Q: What does optB86b-vdW give for In7GaSe5S3 (P3m1)?
A: The harmonic mean of the directional hole effective masses is 0.240 mₑ.